DFT results

compound; case; theory; remark; result
the gas-phase protolysis MoOCl3 + CH3OH → MoO(CH3O)Cl2 + HCl; -; collision-limit rate theory on ωB97M-V//ωB97X-D3(BJ); "this method missed its lab check on rates; no saddle was found, and the real rate may be far lower"; "upper bound on log10(reaction probability per collision) at 100 °C (high-pressure limit) -0.6; upper bound on log10(reaction probability per collision) at 200 °C (high-pressure limit) -0.8; upper bound on log10(reaction probability per collision) at 300 °C (high-pressure limit) -0.9; upper bound on log10(reaction probability per collision) at 400 °C (high-pressure limit) -0.9"
vapor-phase ligand metathesis of CuI with Si2H6 giving CuH and SiH3SiH2I; -; collision-limit rate theory on ωB97M-V//ωB97X-D3(BJ); "not checked against measurements; no saddle was found, and the real rate may be far lower"; "upper bound on log10(reaction probability per collision) at 100 °C (high-pressure limit) -11.5; upper bound on log10(reaction probability per collision) at 200 °C (high-pressure limit) -9.0; upper bound on log10(reaction probability per collision) at 300 °C (high-pressure limit) -7.4; upper bound on log10(reaction probability per collision) at 400 °C (high-pressure limit) -6.3"
vapor-phase ligand metathesis of IrH(CO)4 with AlCl3 giving IrCl(CO)4 and AlHCl2; -; collision-limit rate theory on ωB97M-V//ωB97X-D3(BJ); "not checked against measurements; no saddle was found, and the real rate may be far lower; one step's saddle wasn't found in DFT"; "upper bound on log10(reaction probability per collision) at 100 °C (high-pressure limit) -20.4; upper bound on log10(reaction probability per collision) at 200 °C (high-pressure limit) -16.0; upper bound on log10(reaction probability per collision) at 300 °C (high-pressure limit) -13.1; upper bound on log10(reaction probability per collision) at 400 °C (high-pressure limit) -11.1"
gas-phase ligand exchange CoCp2 + AlCl3 → CoCpCl + AlCpCl2; -; collision-limit rate theory on ωB97M-V//ωB97X-D3(BJ); "not checked against measurements; no saddle was found, and the real rate may be far lower; needs a change of spin, so may be far slower"; "log10 of an upper bound on the reaction probability per collision (100 °C, quartet path, high-pressure limit) -4.1; log10 of an upper bound on the reaction probability per collision (200 °C, quartet path, high-pressure limit) -2.8; log10 of an upper bound on the reaction probability per collision (300 °C, quartet path, high-pressure limit) -2.0; log10 of an upper bound on the reaction probability per collision (400 °C, quartet path, high-pressure limit) -1.4"
the gas-phase ligand exchange TaF5 + Al(CH3)2Cl → TaClF4 + Al(CH3)2F; -; collision-limit rate theory on ωB97M-V//ωB97X-D3(BJ); "not checked against measurements; no saddle was found, and the real rate may be far lower; the pair may be trapped as a complex"; "upper bound on log10(reaction probability per collision) at 100 °C (high-pressure limit) -0.8; upper bound on log10(reaction probability per collision) at 200 °C (high-pressure limit) -0.6; upper bound on log10(reaction probability per collision) at 300 °C (high-pressure limit) -0.5; upper bound on log10(reaction probability per collision) at 400 °C (high-pressure limit) -0.4"
vapor-phase ligand metathesis of RhH(CO)4 with AlCl3 giving RhCl(CO)4 and AlHCl2; -; collision-limit rate theory on ωB97M-V//ωB97X-D3(BJ); "not checked against measurements; no saddle was found, and the real rate may be far lower"; "upper bound on log10(reaction probability per collision) at 100 °C (high-pressure limit) -18.7; upper bound on log10(reaction probability per collision) at 200 °C (high-pressure limit) -14.7; upper bound on log10(reaction probability per collision) at 300 °C (high-pressure limit) -12.0; upper bound on log10(reaction probability per collision) at 400 °C (high-pressure limit) -10.1"
gas-phase reaction Al(CH3CH(CH3)O)(CH3)2 + SiF(OH)(OSiH3)2 → Al(OSiF(OSiH3)2)(CH3)2 + CH3CH(CH3)OH; "second reactant: a molecular model of a silanol beside a fluoride; surface modeled: silica"; ωB97M-V//ωB97X-D3(BJ); "not checked against measurements; no saddle was found, and the real rate may be far lower; the pair has a much lower bound form, so the molecule may stay on the site instead; one step's saddle wasn't found in DFT"; upper bound on log10(reaction probability per collision) at 400 °C (high-pressure limit) -0.1
gas-phase ligand exchange Al(CH3CH(CH3)O)(CH3)2 + AlH3 → AlH(CH3CH(CH3)O)(CH3) + AlH2(CH3); -; collision-limit rate theory on ωB97M-V//ωB97X-D3(BJ); "not checked against measurements; no saddle was found, and the real rate may be far lower; the pair may be trapped as a complex"; "upper bound on log10(reaction probability per collision) at 100 °C (high-pressure limit) -0.1; upper bound on log10(reaction probability per collision) at 200 °C (high-pressure limit) -0.1; upper bound on log10(reaction probability per collision) at 300 °C (high-pressure limit) -0.1; upper bound on log10(reaction probability per collision) at 400 °C (high-pressure limit) -0.1"
vapor-phase ligand metathesis of TaF5 with TiCl4 giving TaClF4 and TiCl3F; -; collision-limit rate theory on ωB97M-V//ωB97X-D3(BJ); "not checked against measurements; no saddle was found, and the real rate may be far lower"; "upper bound on log10(reaction probability per collision) at 100 °C (high-pressure limit) -0.1; upper bound on log10(reaction probability per collision) at 200 °C (high-pressure limit) -0.1; upper bound on log10(reaction probability per collision) at 300 °C (high-pressure limit) -0.1; upper bound on log10(reaction probability per collision) at 400 °C (high-pressure limit) -0.1"
gas-phase oxidative addition CoCp(CO) + SiH2Cl2 → CoH(SiHCl2)Cp(CO); -; collision-limit rate theory on ωB97M-V//ωB97X-D3(BJ); "this method missed its lab check on rates; no saddle was found, and the real rate may be far lower; needs a change of spin, so may be far slower; may be far slower at low pressure"; log10 of an upper bound on the reaction probability per collision (400 °C, singlet path, high-pressure limit) -0.2
vapor-phase ligand metathesis of AlCl3 with BH3 giving AlHCl2 and BH2Cl; -; collision-limit rate theory on ωB97M-V//ωB97X-D3(BJ); "not checked against measurements; no saddle was found, and the real rate may be far lower"; "upper bound on log10(reaction probability per collision) at 100 °C (high-pressure limit) -5.4; upper bound on log10(reaction probability per collision) at 200 °C (high-pressure limit) -4.1; upper bound on log10(reaction probability per collision) at 300 °C (high-pressure limit) -3.2; upper bound on log10(reaction probability per collision) at 400 °C (high-pressure limit) -2.6"
the gas-phase protolysis Ir(acac)(cod) + CH3OH → Ir(CH3O)(cod) + Hacac; Hacac: acetylacetone (enol), acac: acetylacetonate, cod: 1,5-cyclooctadiene; collision-limit rate theory on ωB97M-V//ωB97X-D3(BJ); "this method missed its lab check on rates; no saddle was found, and the real rate may be far lower"; "upper bound on log10(reaction probability per collision) at 100 °C (high-pressure limit) -19.7; upper bound on log10(reaction probability per collision) at 200 °C (high-pressure limit) -15.2; upper bound on log10(reaction probability per collision) at 300 °C (high-pressure limit) -12.3; upper bound on log10(reaction probability per collision) at 400 °C (high-pressure limit) -10.2"
vapor-phase ligand metathesis of TiI4 with BH3 giving TiHI3 and BH2I; -; collision-limit rate theory on ωB97M-V//ωB97X-D3(BJ); "not checked against measurements; no saddle was found, and the real rate may be far lower"; "upper bound on log10(reaction probability per collision) at 100 °C (high-pressure limit) -9.9; upper bound on log10(reaction probability per collision) at 200 °C (high-pressure limit) -7.4; upper bound on log10(reaction probability per collision) at 300 °C (high-pressure limit) -5.7; upper bound on log10(reaction probability per collision) at 400 °C (high-pressure limit) -4.5"
the gas-phase ligand exchange ZnCl2 + SiH3N(CH3)2 → Zn(N(CH3)2)Cl + SiH3Cl; -; collision-limit rate theory on ωB97M-V//ωB97X-D3(BJ); "not checked against measurements; no saddle was found, and the real rate may be far lower"; "upper bound on log10(reaction probability per collision) at 100 °C (high-pressure limit) -10.1; upper bound on log10(reaction probability per collision) at 200 °C (high-pressure limit) -7.9; upper bound on log10(reaction probability per collision) at 300 °C (high-pressure limit) -6.5; upper bound on log10(reaction probability per collision) at 400 °C (high-pressure limit) -5.5"
vapor-phase ligand metathesis of MoO2Cl2 with BH3 giving MoH(O)2Cl and BH2Cl; -; collision-limit rate theory on ωB97M-V//ωB97X-D3(BJ); "not checked against measurements; no saddle was found, and the real rate may be far lower; a second search found a slower path, over a saddle"; "upper bound on log10(reaction probability per collision) at 100 °C (high-pressure limit) -2.1; upper bound on log10(reaction probability per collision) at 200 °C (high-pressure limit) -1.4; upper bound on log10(reaction probability per collision) at 300 °C (high-pressure limit) -1.1; upper bound on log10(reaction probability per collision) at 400 °C (high-pressure limit) -0.8"